DFT results

[harmonic transition-state theory on RPBE//rev-vdW-DF2] NH3* → NH2* + H* on Ir(211) at an hfac precoverage of 1.6 nm⁻², 1.82 nm² cell, hfac: hexafluoroacetylacetonate: log10 of the forward rate constant in s⁻¹ at 200 °C = 1.8, log10 of the forward rate constant in s⁻¹ at 300 °C = 3.8, log10 of the forward rate constant in s⁻¹ at 400 °C = 5.1, log₁₀(k_−1/s⁻¹), reverse step, per site with θ = 1 for each reacting adsorbate, T = 300 °C = 0.8
[DFT-HSE06] HfO2 (Pca21), Zr on Hf's site next to a vacancy of O, charge +1, spin 1/2, on the O site with 3 Hf at a mean 2.10 Å, about C1 symmetry, nucleus: O with 4 Hf at 2.09 to 2.34 Å, 4.46 Å from the atom with the most spin (remark: the electron may be partly the host's own; the sign means little, as η is near 1): ¹⁷O quadrupolar coupling constant C_Q = 0.96 MHz, asymmetry parameter η = 0.98
[ωB97X-D3(BJ)] gas-phase abstraction MoHCp(CO)3 + O → MoCp(CO)3 + OH: partial atomic charge (Hirshfeld) on Mo in product 1 = 0.32 e, r_O–H (new bond in product 2) = 0.98 Å, Mayer bond order (MBO) of the newly formed O–H bond in the second product = 0.99, O Hirshfeld charge (product 2) = -0.17 e
[r2SCAN ΔSCF on HSE06 geometries] GeO2 on (001)-oriented Ge, O atom (bonded to 1 H at 0.96 Å and 1 Ge at 1.74 Å with an angle of 117°; bonded to the added H; 1.9 Å into the amorphous GeO2 from the interface) at interstitial H (charge 0; spin moment 1 μB; 2.4 Å into the amorphous GeO2 from the interface) in a stack (remark: atoms' shifts narrowly missed their lab check; one small model of the interface; the mean of any spin-split line; the H stays a proton, with its electrons on the stack's own atoms): O 1s core-level shift (CLS) referenced to the same atom in the defect-free cell = 1.15 eV
[PW6B95-D3(BJ)//ωB97X-D3(BJ)] the gas-phase oxidative addition MoCp2 + GeH4 → MoH(GeH3)Cp2 (remark: the same calculation in ωB97M-V missed its lab check on activation energies): enthalpic barrier at 298 K from infinitely separated reactants along the triplet reaction path = 35.5 kJ/mol
[HSE06 on r2SCAN geometries] amorphous Ga2O3, H atom (of a hydroxyl; nearest O at 0.987 and 1.69 Å; its O has Ga at 1.89 Å (which has 5 O), Ga at 1.99 Å (4 O)) at interstitial H (charge -1; as a hydroxyl; nearest metals Ga at 2.4 Å, Ga at 2.5 Å, Ga at 2.7 Å, Ga at 2.7 Å and Ga at 2.8 Å) (remark: such values missed their lab check, which had only other elements; a learned potential made the glass; metals trap two of the electrons): quadrupolar coupling C_Q(²H) = 0.223 MHz, electric field gradient asymmetry parameter = 0.08
[HSE06 on r2SCAN geometries] amorphous Ga-Zn mixed oxide with a molar Ga-to-Zn ratio of 1:5, Zn atom (bonded to 4 O; 3.72 Å from the defect) at an O vacancy holding two H (charge 0; as two H on metals; the missing O was bonded to 4 Zn; nearest metals Zn at 1.6 Å, Zn at 2.1 Å, Zn at 2.1 Å, Zn at 2.7 Å and Zn at 3.5 Å) (remark: such values missed their lab check; a learned potential made the glass; includes a lasting rearrangement of the glass): ⁶⁷Zn C_Q = 29.8 MHz
[r2SCAN+rVV10] H-covered Al0.25Ga0.75N(0001), band of the Ga-H stretch of GaH bonded to three N (2 modes per cell) at the reacting site before the step H* + H* → H2(g) (at two neighbouring top atoms (Ga-H and Ga-H); with H on three top atoms in four), 1.0 nm² cell (remark: not checked against measurements): out-of-plane IR intensity per cell = 50 km/mol
[r2SCAN on HSE06 geometries] w-AlN, Mg_Al–H_i center, charge +1, spin 1/2, about Cs symmetry, nucleus: Al with 4 N at 1.87 to 1.91 Å, 1.91 Å from the atom with the most spin, mean of 2 alike: ²⁷Al C_Q = 4.75 MHz, Voronoi spin population of the atom = -0.004 electrons
[DFT-HSE06] V_O near the interfaces of SiO2 on polar-terminated Al0.25Ga0.75N, N-face (000-1) Al0.25Ga0.75N/a-SiO2 interface 2, site 1.4 Å into the SiO2, bonded to 2 Si (remark: one site in one model; not converged with the cell's size; this method missed its lab check; includes rebonding): ΔQ (+2/0) = 9.0 amu^½ Å
[r2SCAN ΔSCF on r2SCAN+rVV10 geometries] unfunctionalized (0001) face of hexagonal La2O3, surface O atom (bonded to H and 3 La; 0.5 Å above the adsorbate-free surface's top heavy atom) beside reacted H2S (split into SH (on La) and H (on O)), coverage 0.83 × 10¹⁴ cm⁻² (remark: its lab check passed, but had no case like this; the substrate's O line converged slowly; other products may be lower): ΔBE_initial(O 1s) vs. substrate peak = 1.48 eV
[DFT-HSE06] sinoite (Si2N2O), V_O–V_Si center, most favourable atomic arrangement for each defect charge (remark: the supercell may bias an open shell's anisotropy; not checked against measurements): variation in defect formation energy with Fermi level at the top of the valence band, charge state -1, isotropic volume change of -1.5% = 75 meV, variation in defect formation energy with Fermi level at the top of the valence band, charge state -1, isotropic volume change of +1.5% = -100 meV, change in defect formation energy at -2% biaxial strain in the (001) plane for charge state -1, with the Fermi level at the VBM = 131 meV, change in defect formation energy at +2% biaxial strain in the (001) plane for charge state -1, with the Fermi level at the VBM = -385 meV, formation energy relative to the unstrained crystal at -1% strain under [100] uniaxial stress, charge -1, Fermi energy at the valence band edge = -15 meV, formation energy relative to the unstrained crystal at +1% strain under [100] uniaxial stress, charge -1, Fermi energy at the valence band edge = -17 meV